Simulation summary

| Formula | Symmetry | Method | Result |
|---|---|---|---|
| Lu₂FeCoC₂ | Pmmm, No. 47 | r²SCAN | net spin moment 0.00 μB/atom |
| Ta₃N₄ | I4̄3d, No. 220 | r²SCAN | density ρ 10.02 g/cm3; cohesive energy Ec 7.00 eV per atom; electronic DOS g(EF) 0.674 per eV per atom |
| TiTa2VCr5 | Imm2 | r²SCAN | B0 236 GPa |
| Ni₂Pd₉InSe₂ | P4/mmm, No. 123 | a learned potential, on a structure that the potential relaxed and DFT didn't | MLIP-relaxed volume (no DFT relaxation) 15.31 A^3/atom; MLIP formation energy (MLIP-relaxed structure, no DFT relaxation) -0.255 eV per atom; MLIP energy above competing phases (MLIP-relaxed structure, no DFT relaxation) 47 meV atom⁻¹ |